Simulation summary

Crystal	Space group	System	Method	Remark	Specific surface energy [J/m2]
X2-Lu2SiO5	C2/c	(11-1) surface	r²SCAN	-	1.32
SrCaSn	Pnma	(101) face	r²SCAN	-	0.69
arsenic trichloride	P212121	(021) face	r²SCAN+rVV10	-	0.12
FeCo7	Im-3m	(110) face	r²SCAN	-	2.48
Al2SiS	I-42d	(211) face	r²SCAN+rVV10	-	1.01
sodium tetratellurite	P-1	(10-1) face	r²SCAN	-	0.31
Lu3Mn4Ge4	Immm	(121) face	r²SCAN	-	1.24
Y4Cd3In	R-3m	(01-18) face	r²SCAN	-	1.06
Sc3Au4Zn2	Amm2	(100) face	r²SCAN	-	1.28
Y12Co6Te	Im-3	(100) face	r²SCAN	-	1.16
Sc3RhO6	R-3	(21-34) face	r²SCAN	-	1.53
LaPt3Si	P4mm	(112) face	r²SCAN	-	1.36
ZrSnTe4	Cmc21	(010) surface	r²SCAN	-	0.05
bis(pentafluorophenyl) telluride	P21	(100) face	r²SCAN+D4	-	0.13
La5O2NS4	C2/m	(201) surface	r²SCAN	-	0.69
ε-iron carbide	-	(20-21) face	r²SCAN	-	2.26
SrAu3Ge	P4/nmm	(100) face	r²SCAN	-	0.67
proustite (silver thioarsenite)	-	(01-12) face	r²SCAN	-	0.24
Mg2Sc3CrS8	R-3m	(01-12) surface	r²SCAN	may be polar	0.81
potassium pentafluorobismuthate(III)	Pnma	(310) face	r²SCAN+rVV10	-	0.37
wolframite-type magnesium molybdate	P2/c	(110) face	r²SCAN	-	0.71
PdAg4Au7	P-1	(001) surface	r²SCAN	-	0.97
dittmarite-type KMgPO4·H2O	-	(011) face	r²SCAN+rVV10	may be polar	0.73
Sc2Mn3Al	C2	(110) face	r²SCAN	-	1.69